We ran r2SCAN on HSE06 geometries on the (Sr_{Hf} + W_{Hf}) complex in monoclinic hafnium(IV) oxide (space group P21/c) (charge +1, spin 1/2, about C1 symmetry, nucleus: Hf with 7 O at 2.02 to 2.24 Å, 3.08 Å from the atom with the most spin) (remark: this charge is never the stable one; the isotropic part lacks core polarization) and found that its isotropic ¹⁷⁷Hf hyperfine coupling a is -8.08 MHz and its axial ¹⁷⁷Hf hyperfine coupling b (A∥ = a + 2b) is -0.41 MHz.
When the (C_{O} + C_{O}) complex in hafnium zirconate (space group Pc) (polar orthorhombic phase, Hf and Zr in alternate (001) planes, charge +1, spin 1/2, on the O site with 2 Hf and 2 Zr at a mean 2.19 Å and the O site with 2 Hf and 2 Zr at a mean 2.19 Å, about C1 symmetry, nucleus: Hf with 6 O at 2.03 to 2.26 Å and 1 C at 2.43 Å, 2.43 Å from the atom with the most spin) is calculated with r2SCAN on HSE06 geometries (remark: hardly checked against measurements for such a metal; this charge is never the stable one; the isotropic part lacks core polarization), the isotropic ¹⁷⁷Hf hyperfine coupling a is -14.5 MHz and the axial ¹⁷⁷Hf hyperfine coupling b (A∥ = a + 2b) is -0.54 MHz.
We ran DD-PBE0 on HSE06 geometries on Y on Hf's site next to a vacancy of O in HfSiO4 (space group I41/amd) (charge 0, spin 1/2, about Cs symmetry, nucleus: Hf with 7 O at 2.06 to 2.24 Å, 3.14 Å from the atom with the most spin) (remark: this charge is never the stable one; the isotropic part lacks core polarization) and found that its isotropic ¹⁷⁷Hf hyperfine coupling a is -5.27 MHz and its axial ¹⁷⁷Hf hyperfine coupling b (A∥ = a + 2b) is 1.94 MHz.